Q: What does rev-vdW-DF2 give for AlHF adsorbed on Al-terminated Al3Ta(110)?
A: The nearest-neighbour Al_ads–Ta_surf distance is 2.68 Å, the shortest Al-Al bond length at the adsorbate/surface interface is 2.80 Å, the nearest-neighbour F_ads–Al_surf distance is 1.90 Å, the Al–F bond length in the adsorbate is 1.86 Å and the Al–H bond length in the adsorbate is 1.59 Å.